crystal & symmetry & theory & density of states within about 0.2 eV of the Fermi level [states/eV per atom] & mean Fermi velocity [10⁵ m/s] & shear modulus (Hill average) [GPa] & Young's modulus (Hill average) [GPa] & Poisson's ratio (Hill average) & longitudinal speed of sound in a polycrystal [km/s] \\
\hline
orthorhombic NiAu2Cu & #47 & HSE06 & 0.336 & 8.748 & 44.38 & 121.5 & 0.369 & 3.779 \\